Calculated properties

r²SCAN shifted to the HSE06 gap predicts that Re₂O₃(PO₄)₂ in No. 62 has an α_dir(589 nm) of 3.3 per μm. r²SCAN shifted to the HSE06 gap predicts that K₃CmF₈ in No. 139 has an α_dir(589 nm) of 5.0 per μm. r²SCAN shifted to the HSE06 gap gives RbAg2F4 in C2/c an α_dir(589 nm) of 34 per μm. r²SCAN+rVV10 shifted to the HSE06 gap predicts that RbKTe₅ in No. 8 has an α_dir(589 nm) of 36 per μm. r²SCAN shifted to the HSE06 gap predicts that KCuTeS₃ in No. 63 has an α_dir(589 nm) of 13 per μm. r²SCAN+rVV10 shifted to the HSE06 gap predicts that C₃₁H₁₆BF₁₃N₂ in No. 1 has an α_dir(589 nm) of 13 per μm. r²SCAN+rVV10 shifted to the HSE06 gap gives Ba2BeUS5 in Cmc21 an α_dir(589 nm) of 0.00 per μm and an ideal solar cell efficiency for a 0.5 μm thick absorber with direct absorption only of 18.3 %. r²SCAN+U shifted to the HSE06 gap predicts that Ac₂CuCoO₆ in No. 12 has an α_dir(589 nm) of 13 per μm and an ideal solar cell efficiency for a 0.5 μm thick absorber with direct absorption only of 10.9 %. r²SCAN+rVV10 shifted to the HSE06 gap gives RbNpCl₄ in No. 15 an α_dir(589 nm) of 5.5 per μm. r²SCAN shifted to the HSE06 gap gives Na₈Cu₅O₁₀ in No. 8 an α_dir(589 nm) of 36 per μm. r²SCAN shifted to the HSE06 gap gives Ra₂PuAmO₆ in No. 225 an α_dir(589 nm) of 49 per μm. r²SCAN+U+rVV10 shifted to the HSE06 gap predicts that MnBr₃ in No. 2 has an α_dir(589 nm) of 36 per μm. r²SCAN+rVV10 shifted to the HSE06 gap gives GaPuCl₅ in No. 15 an α_dir(589 nm) of 4.5 per μm. r²SCAN+U shifted to the HSE06 gap gives Rb₃CuMn₂Cl₉ in No. 12 an α_dir(589 nm) of 15 per μm. r²SCAN+U shifted to the HSE06 gap gives BaSr₇Mo₈O₂₄ in No. 3 an α_dir(589 nm) of 25 per μm and an ideal solar cell efficiency for a 0.5 μm thick absorber with direct absorption only of 21.8 %. r²SCAN+U shifted to the HSE06 gap predicts that CeCoF6 in R-3m has an α_dir(589 nm) of 0.015 per μm and an ideal solar cell efficiency for a 0.5 μm thick absorber with direct absorption only of 11.9 %. r²SCAN+U shifted to the HSE06 gap predicts that Mn₃OF₅ in No. 1 has an α_dir(589 nm) of 13 per μm. r²SCAN shifted to the HSE06 gap predicts that Ca₂Ag₂F₇ in No. 12 has an α_dir(589 nm) of 17 per μm and an ideal solar cell efficiency for a 0.5 μm thick absorber with direct absorption only of 20.7 %. r²SCAN shifted to the HSE06 gap gives Rb6Pd2O5 in Cm an α_dir(589 nm) of 52 per μm. r²SCAN+rVV10 shifted to the HSE06 gap gives Cs2LiCuCl6 in I4/mmm an α_dir(589 nm) of 47 per μm. r²SCAN shifted to the HSE06 gap gives Na₂ZrGeSe₄ in No. 10 an α_dir(589 nm) of 23 per μm. r²SCAN+rVV10 shifted to the HSE06 gap gives AgMoBrCl₆ in No. 1 an α_dir(589 nm) of 16 per μm. r²SCAN+rVV10 shifted to the HSE06 gap gives K3NaAu2As2 in Pm an α_dir(589 nm) of 10 per μm. r²SCAN+U shifted to the HSE06 gap gives Sr₃YCr₂O₈ in No. 1 an α_dir(589 nm) of 4.4 per μm.